Within GGA-PBE, the Va_Ga (q = 0) defect (site 1 of 2) in In3Ga2AlN6 (space group Cm, #8) (36-atom cell, from the pure elements) is found to have an E_form of 6.94 eV. CsSnI3 (space group Pnma) was studied in r²SCAN (remark: doubtful: it includes the strain energy of another functional's geometry), where its enthalpy of formation equals -1.21 eV/atom. NbMoAs2 (space group Imm2, #44) was studied in PET-OMat-S (machine-learned potential), where its enthalpy of formation equals -0.42 eV/atom. The H_i (q = 0) defect in Cd4S3Se (space group P3m1, #156) (32-atom cell, from the pure elements) was studied in GGA-PBE (remark: doubtful: it includes the strain energy of another functional's geometry), where its E_form equals 2.12 eV.